Simulation summary

formula	system	functional	remark	result
AlMe3 adsorbed on Si(111), with one OH on each top Si atom	molecular adsorbate, areal density 0.87 nm⁻²	RPA@PBEsol//r2SCAN+rVV10	not checked against measurements; an idealized termination; counts from the monomer, though the vapour can be largely dimers	adsorption energy (negative if bound) -0.91 eV
MgCp2 adsorbed on fluorinated α-Al2O3(0001), with 15.3 bridging F per nm²	coverage 0.73 per nm², intact	RPBE-D3//r2SCAN+rVV10	not checked against measurements	adsorption energy (negative if bound) -0.42 eV
adsorbed F atom on the bare (111) surface of palladium	surface concentration 0.95E14 cm-2	vdW-DF2	the same calculation in r2SCAN+rVV10 missed its lab check	adsorption energy (negative if bound) -3.22 eV; adsorption energy (against half a free F2 molecule) -2.30 eV
atomic Br adsorbed on the clean TiN(100) surface	surface concentration 0.86E14 cm-2	r2SCAN+rVV10 in VASP	this method missed its lab check	adsorption energy (negative if bound) -3.77 eV; adsorption energy (against half a free Br2 molecule) -2.61 eV
SiH2(NHtBu)2 adsorbed on chlorinated monoclinic HfO2(-111), with 2.3 terminal Cl and 6.9 bridging Cl per nm²	coverage 0.76 per nm², intact	r2SCAN+rVV10	not checked against measurements	adsorption energy (negative if bound) -0.68 eV
Sn(NMe2)4 adsorbed on bare α-quartz SiO2(0001), closed by siloxane bridges	molecular adsorbate, areal density 0.70 nm⁻²	ωB97M-V//r2SCAN+rVV10	not checked against measurements	adsorption energy (negative if bound) -0.81 eV
Mo(CO)6 adsorbed on the Mo(110) surface precovered with 11.4 × 10^14 O atoms/cm²	surface cell area 1.75 nm²	rev-vdW-DF2	this method missed its lab check on clean surfaces; the layer rearranges into a higher form than its reference, and a lower one may exist; the layer has a lower arrangement that the search missed	adsorption energy (negative if bound) -1.23 eV; change in adsorption energy from the clean surface (positive if weaker) 3.46 eV
(3-aminopropyl)triethoxysilane adsorbed on Ru(0001), with a full layer of H in fcc hollows	coverage 0.63 per nm², intact	r2SCAN+rVV10	not checked against measurements; at best metastable, as a reacted form is lower in r2SCAN+rVV10	adsorption energy (negative if bound) -1.32 eV
HBr adsorbed on Ir(111), with a quarter layer of O in fcc hollows (2×2)	coverage 0.98 per nm², intact	RPBE	not checked against measurements; at best metastable, as a reacted form is lower in r2SCAN+rVV10	adsorption energy (negative if bound) -0.03 eV
HfCl4 adsorbed on bare bixbyite-structured Y2O3(111)	molecular adsorbate, areal density 0.52 nm⁻²	rev-vdW-DF2//r2SCAN+rVV10	not checked against measurements; at best metastable, as a reacted form is lower in r2SCAN+rVV10	adsorption energy (negative if bound) -3.41 eV
H2O2 on the bare cobalt (0001) surface	molecular adsorbate, areal density 1.19 nm⁻²	rev-vdW-DF2	the same calculation in r2SCAN+rVV10 missed its lab check; at best metastable, as a reacted form is lower in r2SCAN+rVV10	adsorption energy (negative if bound) -0.56 eV
atomic Cl adsorbed on Al/Sc-terminated Al3Sc(111) precovered with 8.6 Cl per nm²	surface cell area 1.16 nm²	RPBE//rev-vdW-DF2	the same calculation in rev-vdW-DF2 missed its lab check on clean surfaces	adsorption energy (negative if bound) -2.70 eV; change in adsorption energy from the clean surface (positive if weaker) 0.82 eV
RuO2 on Al-terminated RuAl(100) with 20.5 O atoms per nm² preadsorbed	surface cell area 1.07 nm²	optB88-vdW//rev-vdW-DF2	the same calculation in rev-vdW-DF2 missed its lab check on clean surfaces; the surface itself rearranges; the layer rearranges into a higher form than its reference, and a lower one may exist; an adsorbed state may be short-lived; the layer has a lower arrangement that the search missed; may include a further rebuilding of the surface	adsorption energy (negative if bound) -1.98 eV; change in adsorption energy from the clean surface (positive if weaker) 4.45 eV
acetone adsorbed on bare Ge(100), with buckled dimers (p(2×2))	molecular adsorbate, areal density 0.78 nm⁻²	RPBE-D3//r2SCAN+rVV10	the same calculation in r2SCAN+rVV10 missed its lab check	adsorption energy (negative if bound) -0.42 eV
HfCl4 adsorbed on hydroxylated anatase TiO2(001), with 4.7 terminal OH per nm²	coverage 0.78 per nm², intact	HSE06-D3//r2SCAN+rVV10	not checked against measurements; the real surface's reconstruction is left out	adsorption energy (negative if bound) -1.48 eV
NH3 adsorbed on Si-terminated ZrSi2(021) (axes c < a < b)	-	rev-vdW-DF2	this method missed its lab check	adsorption energy (negative if bound) -0.96 eV
O2 adsorbed on hydroxylated bixbyite In2O3(111), with 3.4 bridging OH per nm²	coverage 0.56 per nm², intact	rev-vdW-DF2//r2SCAN+rVV10	not checked against measurements	adsorption energy (negative if bound) -0.15 eV
atomic Cl adsorbed on Co/Si-terminated CoSi(100) precovered with 20.5 Co per nm²	1.17 nm² cell	optB88-vdW//rev-vdW-DF2	the same calculation in rev-vdW-DF2 missed its lab check on clean surfaces	adsorption energy (negative if bound) -3.91 eV; change in adsorption energy from the clean surface (positive if weaker) -0.50 eV